Simulation summary

PBEsol predicts that CaNi4GeP2 in P4/mmm has a formation energy of -0.68 eV per atom.

BEEF-vdW gives CaLiYIn in F-43m a density of states within about 0.2 eV of the Fermi level of 0.646 states/eV per atom, a mean Fermi velocity of 3.677 10⁵ m/s, a shear modulus (Hill average) of 25.07 GPa, a Young's modulus (Hill average) of 61.20 GPa, an elastic constant C11 of 56.37 GPa and an elastic constant C12 of 26.63 GPa.

PBEsol gives AgGa3As2Te2 in P-4m2 a bulk modulus of 57 GPa.

PBEsol gives MgPbZnSnTe4 in P2/m a volume of 28.1 Å³ per atom.